crystal	symmetry	system	functional	result
VCo$_4$Ga$_3$	Cmmm	Cmmm ordered phase, 33% dissimilar pairs	r2SCAN meta-GGA	magnetic moment 0.31 μB per atom
Rb$_2$PbCd$_2$Se$_4$	C2/m	-	M05	calculated band gap 2.89 eV